Within r²SCAN, Y at the (10-11)[1-210] symmetric tilt grain boundary in hcp Ru (one solute atom per 0.66 nm²) (remark: this method missed its lab check) is found to have an energy change on moving the solute from a substitutional site in bulk Ru to the most stable segregation site of -0.77 eV.